DFT results

| compound | space group | theory | result |
|---|---|---|---|
| hexagonal thorium oxydifluoride | P6_3/mmc | r²SCAN | volume per atom 13 Å^3/atom |
| MgAg2Sn | Pmma | GGA-PBE | bulk modulus K 65 GPa |